Simulation summary

r2SCAN run on N on O's site in amorphous InGaZnO4 of low density (4.75 g/cm³), mean over sites (remark: a learned potential made the glass; not checked against measurements, and a related check on crystals missed) finished: ΔE for filling V_O with ½N2 (q = 0 → -1, E_F = E_CBM, negative if favorable) = 0.52 eV